Calculated properties

OH-terminated amorphous HfO2 (6.7 nm⁻² initially) after OH-to-Cl exchange of 0.8 nm⁻², 1.20 nm² slab cell by r2SCAN+rVV10 (remark: from a provisional projection; one patch of a glass that a learned potential made) -> mean ICOHP in the starting surface of the hafnium–oxygen back bonds that remain intact, surface Hf subsequently bonded to 1 added Cl -4.06 eV, average Hf-O back-bond ICOHP after surface modification (unbroken bonds, surface Hf with 1 added Cl) -4.23 eV
initially bare a-InGaZnO4 after replacement of 3.4 O/nm² with Cl (2 Cl per O replaced), 1.16 nm² slab cell by r2SCAN+rVV10 (remark: a rebuilt layer, which a real surface needn't reach; from a provisional projection; one patch of a glass that a learned potential made) -> mean ICOHP in the starting surface of the zinc–oxygen back bonds that remain intact, surface Zn subsequently bonded to 1 added Cl -1.88 eV, average Zn-O back-bond ICOHP after surface modification (unbroken bonds, surface Zn with 1 added Cl) -1.69 eV
hydroxylated cubic bixbyite In2O3(111) (initial bridging OH density 3.4 nm⁻²) at an adsorbed HCl coverage of 1.1 nm⁻², 1.78 nm² slab cell by r2SCAN+rVV10 (remark: a rebuilt layer, which a real surface needn't reach; from a provisional projection) -> mean ICOHP in the starting surface of the indium–oxygen back bonds that remain intact, surface In subsequently bonded to 1 added Cl -3.52 eV, average In-O back-bond ICOHP after surface modification (unbroken bonds, surface In with 1 added Cl) -3.45 eV